Simulation summary

Task: estimate the ωB97M-V/SMD//B3LYP-D4 result for H2O2/HCl oxidation of the Ge-H bond in the SiGe cluster model Ge(SiH3)3-H, in water (1 mol dm⁻³ preassociated etchant, 3 further water molecules treated explicitly, oxidation in one elementary step) (remark: this method missed its lab check; ωB97M-V's barriers for Ge and SiGe are far above those from measured etch rates).
Answer: gas-phase electronic part of the Gibbs energy barrier at 25 °C 53.0 kJ/mol, continuum solvation part of the Gibbs energy barrier at 25 °C 28.9 kJ/mol, zero-point part of the Gibbs energy barrier at 25 °C -6.9 kJ/mol, thermal enthalpy part of the Gibbs energy barrier at 25 °C 3.1 kJ/mol and entropic (-TΔS) part of the Gibbs energy barrier at 25 °C 47.1 kJ/mol

Task: estimate the ωB97M-V/SMD//B3LYP-D4 result for the aqueous cleavage of the Si-H bond of Si(SiH3)F2-H (a cluster model of silicon) by NH2O⁻ (3 further explicit waters, etchant at 1 mol/L, associative path) (remark: this method missed its lab check).
Answer: gas-phase electronic part of the Gibbs energy barrier at 25 °C 102.7 kJ/mol, continuum solvation part of the Gibbs energy barrier at 25 °C -37.1 kJ/mol, zero-point part of the Gibbs energy barrier at 25 °C -13.1 kJ/mol, thermal enthalpy part of the Gibbs energy barrier at 25 °C -3.1 kJ/mol and entropic (-TΔS) part of the Gibbs energy barrier at 25 °C 10.2 kJ/mol

Task: estimate the ωB97M-V/SMD//B3LYP-D4 result for the aqueous cleavage of the Ga-N bond of Ga(OH)2(H2O)-NHGa(OH)2(H2O) (a cluster model of GaN) by oxalic acid (3 further explicit waters, etchant at 1 mol/L, a path on which the metal first binds the new group) (remark: this method missed its lab check; rough, as its top isn't a saddle; the metal has fewer neighbors than in many solids, so may react far more easily than its film; the metal may hold too few waters; ωB97M-V's barriers on metals are below measured ones; forms with a further bridge, which can be much lower, were left out).
Answer: gas-phase electronic part of the Gibbs energy barrier at 25 °C 12.0 kJ/mol, continuum solvation part of the Gibbs energy barrier at 25 °C 79.6 kJ/mol, zero-point part of the Gibbs energy barrier at 25 °C -10.6 kJ/mol, thermal enthalpy part of the Gibbs energy barrier at 25 °C 2.0 kJ/mol and entropic (-TΔS) part of the Gibbs energy barrier at 25 °C -5.9 kJ/mol

Task: estimate the ωB97M-V/SMD//B3LYP-D4 result for the oxidation of the Ge-Si bond in the SiGe cluster model Ge(GeH3)(SiH3)(OH)-SiH3 by aqueous peracetic acid (3 additional explicit water molecules, 1 M etchant, stepwise oxidation) (remark: this method missed its lab check; the vibrations don't confirm a saddle; ωB97M-V's barriers for Ge and SiGe are far above those from measured etch rates).
Answer: gas-phase electronic part of the Gibbs energy barrier at 25 °C 7.9 kJ/mol, continuum solvation part of the Gibbs energy barrier at 25 °C 1.8 kJ/mol, zero-point part of the Gibbs energy barrier at 25 °C 5.6 kJ/mol and thermal enthalpy part of the Gibbs energy barrier at 25 °C -2.6 kJ/mol